DFT (r2SCAN) run on Sr2Ni3IrSb4 (P-4m2), 121Sb Mössbauer spectrum finished: site-averaged isomer shift δIS (rel. to InSb) = 1.11 mm/s
r²SCAN+rVV10 run on CuRuSb₆ (C2/m, no. 12), 121Sb Mössbauer spectrum finished: site-averaged isomer shift δIS (rel. to InSb) = -1.05 mm/s